formula; space group; case; theory; remark; Cd 3d core-level binding energy shift relative to substitutional Cd on the In site in charge state -1 [eV]
zinc-blende indium monophosphide; F4̄3m; Cd-Se pair (Cd(In)–Se(P)), charge 0, atom: Cd with 3 P at 2.52 Å and 1 Se at 2.77 Å, part of the defect; PBEsol ΔSCF on r2SCAN geometries; "such values missed their lab check, which had only other elements; one k-point can split like atoms by about 0.3 eV"; 0.46